First-principles data

TaN (P-6m2), free-standing 1.3 nm thick (0001) film, 9 atomic layers, both faces Ta-terminated, with 6.7 F atoms/nm² adsorbed in an ordered layer on the top face, 300 K, current along [1-100] by RPBE on rescaled r2SCAN geometries (remark: not checked against measurements; a slightly lower magnetic state may exist) => ballistic conductance per width (Fermi level shifted by -0.2 eV) 6.86 G₀/nm, ballistic conductance per width (Fermi level shifted by -0.1 eV) 6.03 G₀/nm, ballistic conductance per width (Fermi level shifted by +0.1 eV) 4.52 G₀/nm, ballistic conductance per width (Fermi level shifted by +0.2 eV) 3.58 G₀/nm
gaseous MoCl5(SH), name: pentachloro(sulfanyl)molybdenum by G0W0@ωB97X-D3(BJ)//ωB97X-D3(BJ) (remark: not checked against measurements) => binding energy of occupied level 13 (counted from the highest, with levels of like energy grouped) 23.2 eV, binding energy of occupied level 14 (counted from the highest, with levels of like energy grouped) 24.8 eV, binding energy of occupied level 15 (counted from the highest, with levels of like energy grouped) 25.1 eV, binding energy of occupied level 16 (counted from the highest, with levels of like energy grouped) 25.7 eV
non-crystalline In-Ga oxide of metal composition In:Ga = 2:1, O atom (bonded to 2 In and 2 Ga; to 3 In and 1 Ga without the defect; 2.03 Å from the defect) at an O vacancy (charge +2; the missing O was bonded to 2 In and 1 Ga; nearest metals Ga at 2.0 Å, In at 2.2 Å, In at 2.6 Å, In at 3.0 Å and Ga at 3.4 Å) by r2SCAN (remark: not checked against measurements; a learned potential made the glass; without the cell's charged background, about 0.2 eV higher per unit of positive charge; with the core hole its sign may differ) => initial-state O 1s binding-energy shift (relative to its element's mean in the defect-free film) 0.14 eV, initial-state O 1s binding-energy shift (relative to the same atom without the defect) 0.11 eV
bare GaSb(110) surface, reaction Sb2(g) → Sb2* (adsorption of a growth species), 1.58 nm² cell by r2SCAN+rVV10 (remark: not checked against measurements) => adsorption energy (negative if bound) -2.00 eV